Calculated properties

Calculations on F diffusion along the Σ7 (321)[-111] symmetric tilt grain boundary in fcc Ir with RPBE (remark: the same calculation in r2SCAN missed its lab check) yield a migration barrier of the pair of substitutional F and a vacancy on Ir sites (along [-111]) of 1.85 eV, a migration barrier of the pair of substitutional F and a vacancy on Ir sites (along [1-45]) of 1.85 eV, a migration barrier of the interstitial F (along [-111]) of 0.53 eV and a migration barrier of the interstitial F (along [1-45]) of 1.36 eV.